DFT results

## Sn3S4Se2 in Cm
r2SCAN+D3(BJ) results
mean distance from Sn to its 6 nearest neighbours: 2.617 Å

## Pb2Sn3S2Se3 in Imm2
r2SCAN results
mean distance from Sn to its 6 nearest neighbours: 3.014 Å